Simulation summary

r2SCAN+rVV10 predicts that a gain peak (mostly the C-C stretch of CH3 bonded to C; the lower in wavenumber of 2 such) in the infrared difference spectrum (after less before, reacting groups only, field normal to the surface, 20 cm-1 line width) of the step O-H* + Hf(NEt2)4 → O-Hf(NEt2)3* + HNEt2 on hydroxylated α-cristobalite SiO2(101) (single silanols, 4.9 OH/nm²) (slab model with a cell area of 1.6 nm²) (remark: not checked against measurements; the product may have lower forms) has an IR band strength gained per cell, quoted for a single line with the same peak height of 50 km/mol.

optB88-vdW//rev-vdW-DF2 gives NiI2 on Al-terminated Ni2Al3(10-11) (remark: the same calculation in rev-vdW-DF2 missed its lab check on binding energies) a harmonic free energy of adsorption at 10 Pa and 200 °C of -4.25 eV, a harmonic free energy of adsorption at 10 Pa and 300 °C of -3.98 eV and a harmonic free energy of adsorption at 10 Pa and 400 °C of -3.71 eV.

r2SCAN+rVV10 gives the removal of one surface atom as AgH(g) on bare Ag(111) following hydrogen adsorption, 6.9 × 10¹⁴ cm⁻² H added (in-plane supercell area: 0.86 nm2) (remark: not checked against measurements; an upper bound) a lowest removal energy found among the sites, with any ligands supplied by the surface of 3.39 eV.

r2SCAN+rVV10 predicts that (In, Gd) co-doped layered hexagonal AlN with 16.7% In and 16.7% Gd on the cation sites, layers held flat (unstressed, disorder represented by a single Al32In8Gd8N48 quasirandom cell) (remark: not checked against measurements) has a relative energy (wurtzite phase = 0) of 283.2 meV per formula unit.

PBEsol on HSE06 geometries predicts that the Si-In pair (Si_Hf–In_Hf) in monoclinic HfO2 (q = 0, S = 1/2, approximately C1 symmetry) (remark: a lower, rearranged state exists) has a net unpaired spin on all hafnium atoms combined of -0.01 electrons, a net unpaired spin on all indium atoms combined of 0.00 electrons, a net unpaired spin on all oxygen atoms combined of 1.01 electrons and a net unpaired spin on all silicon atoms combined of 0.00 electrons.

r2SCAN on PBEsol geometries gives amorphous Ti30Si45O25 (melt-quenched) (remark: its elements have begun to separate, so it may depend on the cell's size; a learned potential made the glass) an approximate fraction of the projected DOS at the Fermi energy on Ti atoms of 81 %, an approximate fraction of the projected DOS at the Fermi energy on Si atoms of 14 % and an approximate fraction of the projected DOS at the Fermi energy on O atoms of 5 %.

harmonic transition-state theory on RPBE//rev-vdW-DF2 gives surface decomposition of SiCl3N(CH3)2* to SiCl2N(CH3)2* + Cl* on the Si termination of Mo5Si3(110) (remark: the saddle is mainly another motion than the bond's breaking; the reactant is unbound in this method, so this means little) a base-10 logarithm of the forward reaction rate constant in s⁻¹ at 200 °C of 2.5, a base-10 logarithm of the forward reaction rate constant in s⁻¹ at 300 °C of 4.1 and a base-10 logarithm of the forward reaction rate constant in s⁻¹ at 400 °C of 5.2.

binary-encounter-Bethe (BEB) theory on G0W0 levels//ωB97X-D3(BJ) predicts that gaseous S(OtBu)2 (name: bis(tert-butoxo)sulfur) (remark: not checked against measurements) has an electron energy E_max at peak ionization cross section of 75 eV.

r2SCAN on r2SCAN+rVV10 geometries predicts that one CH4 molecule in amorphous As2Se3 (at one cell's bottleneck, in a ring of 6 As and 5 Se atoms, centred 2.08 Å from the nearest atom of the undisturbed glass, closest contact H to As 2.60 Å) (remark: not checked against measurements; a learned potential made the glass; one of the path's saddles is unconfirmed, so the barrier may be too low; a lower path may be missing) has an E_TS − E_gas for permeation (TS: highest point of the easiest path through the glass, gas: free-gas reference state) of 1.53 eV and a migration energy E_m (deepest site to the peak of the lowest-barrier path across the glass) of 1.25 eV.

G0W0@ωB97X-D3(BJ)//ωB97X-D3(BJ) predicts that gaseous MoCp(NH2) (name: amido(cyclopentadienyl)molybdenum) (remark: not checked against measurements) has an IE of occupied level 1, numbered from the top with degenerate levels merged of 5.9 eV, an IE of occupied level 2, numbered from the top with degenerate levels merged of 6.7 eV, an IE of occupied level 3, numbered from the top with degenerate levels merged of 6.8 eV, an IE of occupied level 4, numbered from the top with degenerate levels merged of 7.0 eV, an IE of occupied level 5, numbered from the top with degenerate levels merged of 8.9 eV and an IE of occupied level 6, numbered from the top with degenerate levels merged of 9.3 eV.

r2SCAN+rVV10 gives vacancy-compensated Ge-doped zinc-blende ZnO (Ge on 4.17% and vacancies on 4.17% of cation sites) (unstressed, disorder represented by a single Zn44Ge2O48 quasirandom cell) an ECN(Ge) of 3.9, an average bond distance of Ge to its bonded neighbors of 1.769 Å, an ECN(Zn) of 3.9, an average bond distance of Zn to its bonded neighbors of 1.962 Å, an ECN(O) of 3.7 and an average bond distance of O to its bonded neighbors of 1.947 Å.

HISS + transition-state theory with r2SCAN prefactors gives interstitial hydrogen in amorphous In2O3 (simulation cell of 180 atoms, sample ID 4) (remark: a learned potential made the glass; the activation energy is too high, to judge by measurements) a log10 of the frequency factor D_0 for diffusion in cm²/s, charge +1, 100–400 °C of -1.0.